DFT results

According to r²SCAN, a neutral Mg vacancy in MgPt3 (I4/mmm) (32-atom cell) has a mean outward shift of the defect site's first shell of neighbours of -0.042 Å and a largest shift of a host atom of 0.050 Å.

According to r²SCAN, a neutral oxygen-site vacancy (next to 1 Cr and 2 Sc) in scandium iridium chromium oxide Sc2IrCrO8 (Cmmm, No. 65) (cell size N_atoms = 24) has a mean outward shift of the defect site's first shell of neighbours of 0.210 Å and a largest shift of a host atom of 0.350 Å.

At the r²SCAN level, a neutral Mo-on-W antisite in WMo7 (P4/mmm) (32-atom cell) shows a mean outward shift of the defect site's first shell of neighbours of -0.002 Å and a largest shift of a host atom of 0.002 Å.

According to r2SCAN+D3(BJ), neutral antisite tantalum on the tungsten sublattice (site 1 of 2) in ordered TaWS2.5Se1.5 (P3m1, No. 156) (cell size N_atoms = 36) has a mean outward shift of the defect site's first shell of neighbours of 0.029 Å and a largest shift of a host atom of 0.051 Å.

At the r²SCAN level, a neutral Y-on-Ru antisite in YRuSi (P4/nmm) (24-atom cell) shows a mean outward shift of the defect site's first shell of neighbours of 0.275 Å and a largest shift of a host atom of 0.280 Å.

At the r²SCAN level, a neutral hydrogen-site vacancy (4-fold site) in francium sodium hydride FrNaH2 (P4/nmm, No. 129) (cell size N_atoms = 32) shows a mean outward shift of the defect site's first shell of neighbours of 0.076 Å and a largest shift of a host atom of 0.077 Å.

At the r²SCAN level, a neutral silicon-site vacancy (site 4 of 6) in Ge4Si3 (Cm, No. 8) (cell size N_atoms = 42) (remark: doubtful: a label or description may not fit the structure that was computed) shows a mean outward shift of the defect site's first shell of neighbours of -0.570 Å and a largest shift of a host atom of 2.060 Å.

At the r²SCAN level, a neutral As-on-Al antisite (next to 4 As) in In5Al2As6Sb (Cm) (28-atom cell) shows a mean outward shift of the defect site's first shell of neighbours of 0.122 Å and a largest shift of a host atom of 0.168 Å.

At the r²SCAN level, neutral antisite scandium on the cobalt sublattice in scandium cobalt telluride Sc5Co2Te (Fmmm, No. 69) (cell size N_atoms = 32) shows a mean outward shift of the defect site's first shell of neighbours of 0.207 Å and a largest shift of a host atom of 0.410 Å.

According to r2SCAN+D3(BJ), a neutral oxygen-site vacancy in ThOHCl (R-3m, No. 166) (cell size N_atoms = 32) has a mean outward shift of the defect site's first shell of neighbours of -0.054 Å and a largest shift of a host atom of 0.188 Å.

According to r²SCAN, a neutral cesium-site vacancy (4-fold site) in cesium osmium oxide Cs3OsO4 (I4/mmm, No. 139) (cell size N_atoms = 32) has a mean outward shift of the defect site's first shell of neighbours of 0.155 Å and a largest shift of a host atom of 1.260 Å.

According to r²SCAN, a neutral tin-site vacancy in ordered Sn0.4Ge0.6 (I41, No. 80) (cell size N_atoms = 30) has a mean outward shift of the defect site's first shell of neighbours of -0.471 Å and a largest shift of a host atom of 0.678 Å.